Calculated properties

We ran r2SCAN on AlCuY2 (space group Fm-3m, #225) and found that its imaginary part of the interband dielectric function at 3 eV is 12 and its imaginary part of the interband dielectric function at 5 eV is 5.5.

We ran r2SCAN on Ca2Pt3AlGe4 (space group P-4m2) and found that its ⟨q_Bader⟩(Ca) is 1.44 e, its ⟨q_Bader⟩(Pt) is -1.31 e, its ⟨q_Bader⟩(Al) is 1.68 e and its ⟨q_Bader⟩(Ge) is -0.16 e.

When AcY2S4 (space group Cmcm, #63) is calculated with r2SCAN, the volume per atom is 25 A^3/atom.

We ran r2SCAN on RuNi2Ta2 (space group P4/mbm, #127) and found that its principal EFG component Vzz at the Ta site is 1.87 ×10²¹ V/m², its EFG asymmetry parameter η at the Ta site is 0.39, its Ta quadrupolar coupling magnitude is 143 MHz, its highest NQR transition frequency for Ta is 30.2 MHz, its principal EFG component Vzz at the Ni site is 8.44 ×10²¹ V/m² and its EFG asymmetry parameter η at the Ni site is 0.46.

When NaAgCaBr4 (space group Imma) is calculated with HSE06, the theoretical E_gap is 4.3 eV.

When WNbTa4 (space group P4/mmm, #123) is calculated with r2SCAN, the incompressibility is 212 GPa.

We ran r2SCAN on V2MoZn (space group P4/mmm) and found that its elastic stiffness constant C11 is 321 GPa, its elastic stiffness constant C12 is 110 GPa, its elastic stiffness constant C13 is 101 GPa, its elastic stiffness constant C33 is 210 GPa, its elastic stiffness constant C44 is 90.9 GPa and its elastic stiffness constant C66 is 100 GPa.

We ran r2SCAN on Rb2PbSi2O7 (space group C2/c) and found that its ΔE(VB1–VB2) is 0.00 eV.

We ran r2SCAN on Sn3FeCa (space group I4mm, #107) and found that its free-carrier plasma energy without interband screening is 3.57 eV, its smallest principal Drude plasma energy ħω_p is 3.37 eV, its lowest plasmon energy ħω_pl is 13.37 eV, its opaque-surface solar absorptance α_sol is 41 %, its T_lum (film thickness 10 nm) is 21 % and its hyperbolic spectral bandwidth Δ(ħω) is 0.00 eV.

When Hf2RhGa2 (space group C2/m) is calculated with r2SCAN, the principal EFG component Vzz at the Rh site is 7.35 ×10²¹ V/m² and the EFG asymmetry parameter η at the Rh site is 0.42.

When Ca2C (space group P4/mmm) is calculated with r2SCAN, the incompressibility is 29 GPa.

We ran r2SCAN on K4P4O8N4H4·4H2O (space group P21/c, #14) and found that its ΔHf is -1.5 eV per atom.

When InPt5 (space group Cmmm, #65) is calculated with r2SCAN (remark: metallic, and in good metals electrons carry most of the heat), the B/G is 3.95, the compressional wave velocity is 4.06 km s⁻¹, the shear sound velocity is 1.77 km s⁻¹, the average speed of sound is 2.00 km s⁻¹, the Debye characteristic temperature is 236 K and the minimal lattice thermal conductivity (k_min) is 0.67 W/m-K.

When Y4AsTe2S (space group P2/m) is calculated with r2SCAN+rVV10, the 400–700 nm absorption cross section per volume of a sphere in water in the small-particle limit is 20 μm²/μm³ and the 700–1350 nm absorption cross section per volume of a sphere in water in the small-particle limit is 13 μm²/μm³.

When Ca3Pt3Ga (space group Cmcm) is calculated with r2SCAN, the electron occupation of the 5d subshell per platinum atom is 9.3, the occupied Pt 5d band centre relative to EF is -3.35 eV, the electron occupation of the 4s subshell per gallium atom is 1.5, the occupied Ga 4s band centre relative to EF is -6.67 eV, the electron occupation of the 4p subshell per gallium atom is 2.4 and the occupied Ga 4p band centre relative to EF is -3.36 eV.

We ran r2SCAN on MgBaH4 (space group Cmcm, #63) and found that its incompressibility is 37 GPa.